PET-MAD-S 1.6 (machine-learned potential) gives Ga7CCl12 (R-3) a shear modulus (Hill average) of 16.80 GPa, a Young's modulus (Hill average) of 43.31 GPa, an elastic constant C11 of 59.14 GPa, an elastic constant C12 of 21.73 GPa, an elastic constant C13 of 18.23 GPa and an elastic constant C33 of 73.45 GPa.
DFT-PBEsol gives tetragonal CSi7 (P-4m2) (remark: doubtful) a shear modulus (Hill average) of 64.53 GPa, a Young's modulus (Hill average) of 161.0 GPa, an elastic constant C11 of 185.8 GPa, an elastic constant C12 of 59.85 GPa, an elastic constant C13 of 70.43 GPa and an elastic constant C33 of 183.3 GPa.